DFT results

r2SCAN+rVV10 gives Hf(NEtMe)4 adsorbed on β-Si3N4(0001) with 6.0 F and 6.0 NH per nm² (not dissociated, surface concentration 0.67E14 cm-2) a substrate deformation energy E_def,sub of 0.00 eV, a molecular deformation energy on adsorption of 0.02 eV, an interaction energy of the deformed adsorbate and surface of -0.77 eV and an adsorption energy contribution from nonlocal vdW correlation of -0.61 eV. ωB97X-D3(BJ) predicts that the saddle point for the gas-phase Rh(CH₂CHCH₂)₃ + SiHCl₃ → Rh(CH₂CHCH₂)₂(SiCl₃) + CH₃CHCH₂ silylation reaction (along the singlet reaction coordinate) has a d(Rh–C) of the breaking bond of 2.23 Å, a Mayer bond order (MBO) of the Rh–C bond being broken of 0.70, a d(H–Si) of the breaking bond of 1.99 Å, a Mayer bond order (MBO) of the H–Si bond being broken of 0.26, a length of the forming Rh–Si bond of 2.29 Å and a Mayer bond index for the forming Rh-Si bond of 0.82. r2SCAN-D4//ωB97X-D3(BJ) predicts that the gas-phase dissociative electron attachment e⁻ + Rh(allyl)3 → Rh(allyl)2 + allyl⁻ (remark: not checked against measurements) has a thermodynamic energy threshold E_thr at 0 K of 1.57 eV. HSE06-D3(BJ)//r2SCAN+rVV10 gives the reaction O-H* + Ru(PhEt)(Et-chd) → O-Ru(Et-chd)(PhEt·H)* (Ru(PhEt)(Et-chd) = (1-ethyl-1,4-cyclohexadiene)(ethylbenzene)ruthenium) on amorphous WO3 with 4.1 OH per nm² (a model of tungsten's native oxide) (1.46 nm² cell) (remark: r2SCAN+rVV10 missed its lab check on barriers; a lower path may exist; an electron probably moves on adsorption; crowded by its periodic images; its electronic state is in doubt; may be too low, as electrons probably enter the slab's coarsely sampled conduction band; one patch of a glass that a learned potential made; the adsorbed molecule is an ion) a reaction barrier from the adsorbed state of 0.58 eV. rev-vdW-DF2 predicts that the dissociation of adsorbed OH into adsorbed H and O on Al/Ir-terminated IrAl(110) has an O–H distance in the transition state, breaking bond of 1.40 Å, a magnitude of the imaginary vibrational wavenumber at the saddle point, slab kept rigid of 1244 cm^-1, a net Bader charge of the adsorbate at the transition state of -1.10 e and a zero-point energy contribution to the forward activation barrier of -0.14 eV. HSE06 gives B in an interstitial position (Bᵢ) in monoclinic HfO₂ (μ_tot(q = +3) = 0 μB, μ_tot(q = +2) = 1 μB, q = +3 in a metastable atomic configuration) (remark: one charge is never the lowest (negative U); from an extrapolated curve; such values missed their lab check) a structural relaxation energy of the q = +2 state from the atomic positions of the q = +3 state of 1.59 eV and a HR factor, q = +2, starting at the q = +3 geometry of 34. optB88-vdW//rev-vdW-DF2 gives the bond scission of adsorbed CF₃C(O)O that gives CF₂C(O)O* and F* on iridium (111) (remark: not checked against measurements) a reaction energy at infinite separation of the adsorbed species of 0.45 eV. rev-vdW-DF2 with HSE06 band edges gives P on the C site (PC) in B₄C (Cm, no. 8) (2a site, 6-fold coordinated by B, average neighbour distance 1.74 Å, with elemental reservoirs) (remark: not checked against measurements) a formation energy for E_F in the middle of the band gap of 1.46 eV and a lowest-formation-energy charge state at midgap of 1 e.